Simulation summary

Crystal	Case	Method	Remark	Adsorption energy for molecular (undissociated) adsorption, negative if favourable [eV]
amorphous SiO2 with 4.1 OH per nm²	tricarbonyl(trimethylenemethane)ruthenium adsorbed on a full inhibitor layer of (tert-butyl)(dimethylamino)dimethylsilane (bound by SiMe2(tBu)(NMe2) + H* → SiC6H15* + C2H7N; 2.1 per nm²), 1.45 nm² cell	r2SCAN+rVV10	not checked against measurements; one patch of a glass that a learned potential made; the slab has a lower form	-0.65
amorphous Ta₂O₅ with 4.7 OH/nm²	acetic acid adsorbed, 1.27 nm² cell	ωB97M-V//r2SCAN+rVV10	not checked against measurements; one patch of a glass that a learned potential made; the slab has a lower form	-1.53
clean (110) surface of molybdenum	MoO2Cl2 adsorbed on a full inhibitor layer of diethyl sulfide (bound by Et2S → C2H5S* + C2H5*; 2.6 per nm²), 1.54 nm² cell	r2SCAN+rVV10	not checked against measurements; the inhibitors move aside, over an unknown barrier	-4.04
clean (110) surface of tungsten	(cyclopentadienyl)tris(dimethylamido)hafnium adsorbed on a full inhibitor layer of trichloro(propyl)silane (bound by Si(nPr)Cl3 → SiC3H7* + 3 Cl*; 1.3 per nm²), less one molecule per cell,, 1.48 nm² cell	rev-vdW-DF2//r2SCAN+rVV10	not checked against measurements; the inhibitors move aside, over an unknown barrier	-2.72
NH₂/NH-terminated amorphous Si₃N₄ (4.3 NH₂/nm², 4.3 NH/nm²)	tetrakis(dimethylamido)hafnium adsorbed on a full inhibitor layer of dichlorodimethylsilane (bound by SiMe2Cl2 + H* → SiC2H6Cl* + HCl; 2.6 per nm²), 1.16 nm² cell	HSE06-D3(BJ)//r2SCAN+rVV10	not checked against measurements; one patch of a glass that a learned potential made; the slab has a lower form	-0.82
clean (0001) surface of ruthenium	HfI4 adsorbed on a full inhibitor layer of ethanol (bound by EtOH → C2H5O* + ½ H2; 5.7 per nm²), less one molecule per cell,, 1.57 nm² cell	r2SCAN+rVV10	not checked against measurements; it binds more strongly between the inhibitors	-0.49
bare C54-phase TiSi₂(001)	(cyclopentadienyl)tris(dimethylamido)hafnium adsorbed, 1.57 nm² cell	rev-vdW-DF2//r2SCAN+rVV10	not checked against measurements; the adsorbed molecule has a nearly broken bond; the slab has a lower form	-2.16
hydroxylated m-ZrO₂(1̄11), bridging OH coverage 4.5 nm⁻²	MoCl5 adsorbed on a full inhibitor layer of bis(dimethylamino)dimethylsilane (bound by SiMe2(NMe2)2 + H* → SiC4H12N* + C2H7N; 2.3 per nm²), 1.33 nm² cell	rev-vdW-DF2//r2SCAN+rVV10	not checked against measurements; the reference layer relaxed to a lower form	-0.39
clean (111) surface of copper	bis(ethylcyclopentadienyl)ruthenium adsorbed on a full inhibitor layer of 1,3-dimethylimidazol-2-ylidene (bound by IMe → C5H7N2* + ½ H2; 3.4 per nm²), 1.48 nm² cell	rev-vdW-DF2//r2SCAN+rVV10	not checked against measurements	-0.61
amorphous Al₂O₃ with 7.2 OH/nm²	trimethylgallium adsorbed, 1.11 nm² cell	r2SCAN+rVV10	not checked against measurements; includes a surface proton's move; one patch of a glass that a learned potential made; the slab has a lower form	-1.35
wurtzite CoO(0001) with 5.7 bridging OH per nm² (a model of cobalt's native oxide)	MoOF4 adsorbed, 1.40 nm² cell	HSE06-D3(BJ)//r2SCAN+rVV10	not checked against measurements; includes a rearrangement of the surface	-2.83
amorphous WO₃ with an OH density of 4.1 nm⁻², as a model of native W oxide	tricarbonyl(trimethylenemethane)ruthenium adsorbed on a full inhibitor layer of trimethoxy(propyl)silane (bound by Si(nPr)(OMe)3 + H* → SiC5H13O2* + CH4O; 2.0 per nm²), less one molecule per cell,, 1.46 nm² cell	r2SCAN+rVV10	not checked against measurements; one patch of a glass that a learned potential made	-0.82
amorphous TiO₂ with 4.1 OH/nm²	tricarbonyl(trimethylenemethane)ruthenium adsorbed on a full inhibitor layer of trimethoxy(propyl)silane (bound by Si(nPr)(OMe)3 + H* → SiC5H13O2* + CH4O; 2.0 per nm²), 1.46 nm² cell	optB88-vdW//r2SCAN+rVV10	not checked against measurements; one patch of a glass that a learned potential made	-0.87
amorphous MoO₃ with an OH density of 4.1 nm⁻², as a model of native Mo oxide	MoCl5 adsorbed on a full inhibitor layer of 3-hexyne (bound by hexyne + H* → C6H11*; 2.7 per nm²), less one molecule per cell,, 1.46 nm² cell	HSE06-D3(BJ)//r2SCAN+rVV10	not checked against measurements; one patch of a glass that a learned potential made	-0.53
amorphous HfO2 with 6.7 OH per nm²	trimethylindium adsorbed, 1.19 nm² cell	r2SCAN+rVV10	not checked against measurements; one patch of a glass that a learned potential made	-1.26
O-terminated TiN(111) with 1 ML O on the sites of the next N layer and H on 1/3 of the O atoms	tricarbonyl(cycloheptatriene)molybdenum adsorbed, 0.93 nm² cell	optB88-vdW//r2SCAN+rVV10	not checked against measurements	-1.06